Computed values

We ran DD-PBE0 on an O vacancy holding one H in amorphous In-Al-Zn oxide (In:Al:Zn = 3:1:2) (remark: a learned potential made the glass; not checked against measurements) and found that its spread (1σ) over sites in the reaction energy per H of H2 gas filling the vacancy, with charge 0 empty and +1 filled and the Fermi energy at the CBM is 0.61 eV and its spread (1σ) over sites in the reaction energy per H of H2 gas filling the vacancy, with charge +2 empty and +1 filled and the Fermi energy at the CBM is 0.52 eV.